Computed values

1. a-InGaZnO (In:Ga:Zn = 2:3:1), In atom (bonded to 6 O; 3.12 Å from the defect) at an O vacancy with one H 6.0 Å away (charge -1; as H on metal; the missing O was bonded to 1 In and 2 Ga; the metals nearest to the vacant site are In at 2.0 Å, Zn at 2.3 Å, Ga at 2.5 Å, Ga at 3.0 Å and In at 3.1 Å): HSE06 on r²SCAN geometries (remark: such values missed their lab check, which had only other elements; a learned potential made the glass; it may ionize in a larger cell; metals trap two of the electrons, and in HSE06 such forms are almost never as stable as charge +1) ¹¹⁵In nuclear quadrupole coupling constant (C_Q) 238 MHz
2. SiH3CH3 adsorbed on the F-precovered Si-terminated C54-TiSi2(111) surface (15.4 F/nm²), 1.36 nm² surface supercell: rev-vdW-DF2 (remark: this method missed its lab check on clean surfaces; the surface itself rearranges; the layer rearranges into a lower form than its reference; the layer has a lower arrangement that the search missed; may include a further rebuilding of the surface) surface binding energy of the adsorbate, Eb (negative if bound) -0.26 eV
3. RhCl(PF3)2(a) + Al(CH3)2(a) → Al(CH3)2Cl(a) + Rh(PF3)2(a) on a Rh(100) surface: harmonic transition-state theory on rev-vdW-DF2 (remark: this method missed its lab check on barriers; a bond is so stretched that an adsorbate may be little more than its pieces) log10 of the forward rate coefficient in s⁻¹ per surface site at 200 °C, for unit coverages of the reactants 9.5, log10 of the forward rate coefficient in s⁻¹ per surface site at 300 °C, for unit coverages of the reactants 10.0, log10 of the forward rate coefficient in s⁻¹ per surface site at 400 °C, for unit coverages of the reactants 10.3
4. an extra W atom in amorphous Si3N4, charge +3, mean over cells' lowest sites: r²SCAN (remark: this method missed its lab check; a learned potential made the glass; the guest binds to a flaw of the glass in some cells) nearest-neighbor distance of W 1.96 Å
5. GaP (gallium phosphide) (space group F-43m), Zn interstitial at the Ga-core 30° Shockley partial dislocation, Burgers vector 1/6⟨112⟩, line along ⟨110⟩, glide plane (111), core structure: glide set, with its core atoms paired along the line, one defect per 15.4 Å of line: HSE06 on r²SCAN geometries (remark: not checked against measurements) ground-state charge of the core-segregated defect with EF at the middle of the band gap 0.00 e, most stable charge state in the bulk with the Fermi level at mid-gap 2 e, (+2/0) transition level above the bulk valence band maximum for the defect at the dislocation core 1.10 eV, +2/0 charge-state transition energy in the bulk crystal, away from the dislocation, referenced to the bulk valence band edge 1.26 eV
6. a-InGaZnO (In:Ga:Zn = 3:1:1), O atom (bonded to 3 In and 1 Ga; 3.65 Å from the defect) at interstitial H (charge +1; as a hydroxyl; nearest metals Zn at 2.2 Å, In at 2.4 Å, In at 2.6 Å, Ga at 2.6 Å and In at 2.9 Å): HSE06 on r²SCAN geometries (remark: such values missed their lab check; a learned potential made the glass) ¹⁷O quadrupolar coupling constant C_Q -3.58 MHz
7. an O vacancy near the interface of Al2O3 on Al0.25Ga0.75N(0001), 1.7 Å into the amorphous Al2O3 from interface 2, the N face, (000-1), of Al0.25Ga0.75N against Al2O3, total charge +1, reaction: H in the O vacancy → the vacancy + H on a nearby anion: HISS + transition-state theory with a kT/h prefactor (remark: one path at one site in one model; a higher saddle may be missing; not checked against measurements) log10 of the ZPE-corrected forward rate constant in s⁻¹ at 125 °C -29.5, log10 of the ZPE-corrected forward rate constant in s⁻¹ at 400 °C -11.9
8. single In adatom at a close-packed step on vicinal Mo(110): transition-state theory on r²SCAN+rVV10 (remark: this method missed its lab check on barriers; the slab's magnetism may be an artefact) hopping rate per path for step descent at 25 °C 80 s⁻¹, hopping rate per path for step descent at 100 °C 10000 s⁻¹, hopping rate per path for step descent at 250 °C 2.6e+06 s⁻¹, hopping rate per path for step descent at 400 °C 5.6e+07 s⁻¹
9. reconstructed bare monoclinic HfO2(001) with O then replaced by 2 F at 5.7 per nm², recoil ejection of HfF from the surface, E_recoil = 12.41 eV applied to HfF as a whole along the outward surface normal, 3 Hf-O and 3 Hf-F surface bonds, Hf 1.69 Å below the topmost atom, 1.06 nm² cell, 0 K, single trajectory, desorbing fragment = kicked atoms and any ligands dragged along, minus those lost: r²SCAN molecular dynamics (remark: may be off, as the trajectory didn't conserve energy well) E⊥ of the departing fragment at 183.32 fs 1.05 eV, E⊥ of the departing fragment at 240.32 fs 0.68 eV, E⊥ of the departing fragment at 306.18 fs 0.52 eV
10. non-crystalline HfO2 on top of a single WSe2 monolayer, Se atom (bonded to 3 W at 2.52 to 2.53 Å; 3.0 Å from the defect's centre; 1.5 Å into the monolayer WSe2 from the interface) at an O dangling bond (backed by one Hf) (charge -1; 1.0 Å into the amorphous HfO2 from the interface) in a stack: r²SCAN ΔSCF on HSE06+D3(BJ) geometries (remark: atoms' shifts narrowly missed their lab check; one small model of the interface) Se 3d chemical shift relative to the same atom in the absence of the defect -0.17 eV
11. CH3CH2O adsorbed on Cl-precovered Ru(0001) with 5.9 Cl atoms per nm², 1.02 nm² surface supercell: RPBE//rev-vdW-DF2 (remark: the same calculation in rev-vdW-DF2 missed its lab check on clean surfaces) reaction energy to form it from the gases CH4, H2O and H2 2.42 eV, shift in adsorption energy vs. the clean surface (positive if weaker) 0.59 eV
12. sandwich of non-crystalline HfO2 between tungsten (110) slabs enriched in oxygen by 6.2 atoms per nm², added N atom (bonded to 3 W at 2.00 to 2.16 Å and 1 Hf at 2.10 Å; 1.3 Å outside the electrode's outer plane) at N on O's site (1.3 Å outside the electrode's outer plane) in a stack: r²SCAN (remark: one small model of the interface; the stack has a lower, rebuilt form) nitrogen net charge from Bader partitioning of the ground-state density -1.55 e
13. diamond-cubic Ge (space group Fd-3m), Si_Ge-Si_Ge pair, at the measured lattice, charge 0, D3d symmetry, local vibrational mode: the highest of 3, shared by the defect's Si and Si: r²SCAN E_kin(atom)/E_kin(mode) for the other of the two Si atoms in the defect 0.49, KE(Si)/KE(mode) for one of the defect's two Si atoms 0.48, angle of the mode eigenvector to a ⟨111⟩ axis at the second of the defect's two silicon atoms 0 deg
14. single layer of SnS-type SnSiSeTe with Si and Se in the upper sublayer and Sn and Te in the lower sublayer, polarization flipped uniformly across the cell, lattice held fixed, s = path length covering all atoms: r²SCAN+rVV10 (remark: not checked against measurements) polar metal displacement u_armchair at s = 1.87 Å -0.49 Å, polar metal displacement u_armchair at s = 2.13 Å -0.60 Å, polar metal displacement u_armchair at s = 2.4 Å -0.67 Å
15. Si3N4/Al0.25Ga0.75N system (polar Al0.25Ga0.75N orientations), N atom (bonded to 2 Si at 1.62 to 1.69 Å with an angle of 117°; 2.4 Å from the defect's centre; 3.9 Å into the amorphous Si3N4 from the interface at the N face (000-1) of Al0.25Ga0.75N) at interstitial H (charge -1; 5.4 Å into the amorphous Si3N4 from the interface at the N face (000-1) of Al0.25Ga0.75N) in a stack: HSE06 ΔSCF (remark: atoms' shifts narrowly missed their lab check; one small model of the interface; includes a wider rearrangement of the stack; includes this model's interface dipole) N 1s core-level shift relative to the mean binding energy inside defect-free Al0.25Ga0.75N -2.62 eV
16. Mo3Si (molybdenum silicide) (space group Pm-3n), Cl at a vacancy trap on the Mo sublattice, Cl with 6 Mo and 3 Si neighbors, incl. Mo vacancy formation, μ_Cl from HCl with H2 as product, μ_Mo from pure Mo: PBEsol on rescaled r²SCAN geometries (remark: not checked against measurements) heat of solution without zero-point correction 4.54 eV, energy of solution corrected for zero-point vibrations using r2SCAN frequencies 4.54 eV
17. bare W(110), ordered monolayer of the carboxylic acid C12H25NO2 (R-COOH → RCOO* + ½ H2, R = 11-aminoundecyl), 3.54 molecules per nm², 1 per cell: r²SCAN+rVV10 on rev-vdW-DF2 geometries (remark: not checked against measurements; a carboxylate has bent over, and binds through its carbon too) grafting energy per molecule from the vapour onto the ungrafted surface (favourable when negative) -3.34 eV
18. GaSb (gallium antimonide) (space group F-43m), substitutional Ge on the Sb site at the Ga-core 30° Shockley partial, Burgers vector 1/6⟨112⟩, line along ⟨110⟩, glide plane (111), core structure: glide set, with its core atoms paired along the line, one defect per 17.3 Å of line: dielectric-dependent r²SCAN hybrid on r²SCAN geometries (remark: the same calculation in r2SCAN missed its lab check in Si; only the best place tried, as it's hardly bound or is repelled; includes the potential of a charged line, which depends on the cell; an electronic state is unsure) Eb to the dislocation (q = -1, Eb > 0 attractive) -0.04 eV
19. amorphous Ga-Zn oxide (Ga:Zn = 1:2), Ga atom (bonded to 5 O; 3.77 Å from the defect) at an O vacancy with one H 2.6 Å away (charge -1; as H on metal; the missing O was bonded to 4 Zn; the metals nearest to the vacant site are Zn at 1.5 Å, Zn at 1.6 Å, Zn at 1.8 Å, Zn at 2.1 Å and Zn at 3.5 Å): r²SCAN (remark: such values missed their lab check; a learned potential made the glass; metals trap two of the electrons, and in HSE06 such forms are almost never as stable as charge +1) ⁷¹Ga quadrupole coupling C_Q (eQV_zz/h) 20.4 MHz, electric field gradient asymmetry parameter 0.69
20. C-type Sc2O3, point defect Pd_Sc, at the 8a Wyckoff position with 6 O nearest neighbours, average distance 2.12 Å: DD-RSH-CAM (remark: less sure for a partly filled d or f shell; a charge may not be stable; the host's gap may be too wide) transition level ε(+/0) measured from the VBM 2.92 eV, transition level ε(+/0) measured down from the CBM 4.36 eV, transition level ε(0/−) measured from the VBM 3.09 eV, transition level ε(0/−) measured down from the CBM 4.18 eV
21. rutile TiO2, point defect Ir_Ti, charge +1, spin 1, about D2h symmetry, nucleus: Ti with 6 O at 1.88 to 2.05 Å, 3.61 Å from the atom with the most spin, mean of 4 alike: r²SCAN on HSE06 geometries atomic spin population (Voronoi partitioning) 0.008 electrons
22. α-cristobalite SiO2(101) with a single-silanol density of 4.9 nm⁻², reaction O-GaMe2* + MeNH2 → O-GaMe(NHMe)* + CH4 (co-reactant's ligand exchange; following O-H* + GaMe3 → O-GaMe2* + CH4; the grafted Ga is bonded to one O and one OH of the surface), 1.63 nm² surface cell: RPBE//r²SCAN+rVV10 (remark: not checked against measurements; includes a rearrangement of the surface) ΔE_ads of the pre-reaction complex (negative when bound) -0.74 eV
23. Cu substituting for W at the coincidence interface of tetragonal WSi2(110) with Ta-terminated WC-type TaN(0001), one solute atom per 0.71 nm², matched at 4:9 surface cells, rotated by 0.2°, TaN strained by 3.1% and 2.3%: GGA-PBEsol (remark: not checked against measurements; an idealized interface, with no sites tried inside the TaN) min E_seg vs. substitutional solute in bulk WSi2 (E_seg < 0: segregation favored) -2.31 eV
24. alpha-Al2O3, Bi on Al's site, net spin 1 μB at charge +1 and 0 μB at charge 0: HISS configuration coordinate displacement ΔQ for the +1/0 transition 2.22 amu^½ Å, largest shift in atomic position between the relaxed +1 and 0 charge states 0.13 Å